First-principles data

gallium nitride, germanium substitutional on gallium complexed with a lithium substitutional on gallium, charge +1, spin 1, about C1 symmetry, nucleus: Ga with 4 N at 1.92 to 1.95 Å, 3.88 Å from the atom with the most spin by DD-PBE0 on HSE06 geometries (remark: the isotropic part lacks core polarization) → isotropic hf interaction constant a of ⁶⁹Ga -50.4 MHz, ⁶⁹Ga anisotropic hyperfine parameter b (A∥ = a + 2b) 0.88 MHz